Computed values

HSE06 on r²SCAN geometries run on amorphous form of InGaZnO₄, O atom (bonded to 4 Zn; to 1 Ga and 2 Zn without the defect; 3.58 Å from the defect) at an O vacancy (charge 0; the missing O was bonded to 2 Ga and 1 Zn; nearest metals Ga at 2.3 Å, Zn at 2.7 Å, Ga at 3.1 Å, Ga at 3.2 Å and Zn at 3.5 Å) (remark: such values missed their lab check; a learned potential made the glass; includes a lasting rearrangement of the glass) finished: C_Q(¹⁷O) = 4.14 MHz